Simulation summary

Q: What does r2SCAN meta-GGA give for YZnF₆ in Fm-3m?
A: The ε2^inter(3 eV) is 1.2 and the ε2^inter(5 eV) is 0.00.